The band of the Sb-H stretch of SbH2 bonded to Si (2 modes per cell) at the reacting site after the step SbH3(g) → SbH2* + H* (at two bonded surface atoms (bare Si and bare Si)) on H-terminated Si(110) (apart from the reaction site) (1.3 nm² cell) was studied in PBEsol (remark: the product may have lower forms), where its intensity-weighted mean harmonic frequency equals 1863 1/cm.
Within r2SCAN+rVV10, the band of the Si-O stretch of O bonded to Hf and Si (mixed with the Hf-O stretch of O bonded to Hf and Si; one mode per cell) at the reacting site before the step O-HfCl3* + H2O → O-HfCl2(OH)* + HCl (earlier: HfCl4 binds at O-H and loses Cl as HCl) on (101)-oriented alpha-cristobalite SiO2 with 4.9 Q3 Si-OH surface sites per nm² (1.6 nm² cell) (remark: such values missed their lab check in r2SCAN+rVV10) is found to have a harmonic frequency ω of 1029 1/cm and a harmonic vibrational frequency upon H-to-D isotopic substitution of 1031 1/cm.